First-principles data

With SevenNet-0 (machine-learned potential), we obtain for AsP$_{3}$V$_{12}$ (Fm-3, #202) a ΔH$_{f}$ of -0.56 eV atom⁻¹.
Calculations on a neutral vacant Ti site (site 4 of 5) in C$_{4}$Ti$_{5}$V$_{3}$ (Cm, #8) (36-atom supercell, elemental reference states) with DFT (r2SCAN) yield an E$_{form}$ of 4.66 eV.
With DFT-PBEsol, we obtain for a Fe dopant on a vanadium site in mcbirneyite (Cu$_{3}$O$_{8}$V$_{2}$) (1 out of 4) (remark: doubtful: the cell isn't fully relaxed) a substitution energy of 4.41 eV.
With DFT (r2SCAN), we obtain for a neutral vacant Sb site in Ba$_{2}$Mg$_{4}$SbSn$_{3}$ (P-4m2, #115) (40-atom supercell) a D(E) averaged from about 0.4 eV below to about 0.4 eV above E$_{F}$ of 0.212 states/eV per atom.